| Crystal | Symmetry | Case | Functional | Remark | Result |
|---|---|---|---|---|---|
| C24H18Cu2I2N4O3 | C2, monoclinic | point defect Vac_H, site 4c at 0.13 0.89 0.68, in equilibrium with the phases into which the crystal would decompose | r2SCAN+rVV10 with HSE06 band edges | further charges may be stable | formation energy ΔE_f with the Fermi level at the center of the bandgap 1.42 eV |
| Hf2Au | I4/mmm, tetragonal | (101) surface, terminated by a half-occupied layer of Au over Hf | r2SCAN | - | surface formation energy 2.07 J/m^2 |
| high-temperature Ru2Ge3 | - | (001) surface, terminated by a half-occupied layer of RuGe2 over Ru | r2SCAN | - | surface formation energy 2.05 J/m^2 |
| YSi3N5 | P212121, orthorhombic | point defect Si_i | r2SCAN with HSE06 band edges | - | ε(+4/+2) − E_v 1.86 eV; E_c − ε(+4/+2) 3.29 eV; ε(+2/+1) − E_v 2.51 eV; E_c − ε(+2/+1) 2.63 eV; ε(+1/0) − E_v 3.22 eV; E_c − ε(+1/0) 1.93 eV |